Computed values

ZrPdGe (space group Pnma) was studied in r2SCAN+D3(BJ)-ATM, where its formation energy per atom equals -1.0 eV atom⁻¹.